DFT results

formula & symmetry & theory & C46 [GPa] \\
\hline
monoclinic La$_{2}$Mg$_{3}$Ni$_{2}$In & Cm & r²SCAN & 3.0 \\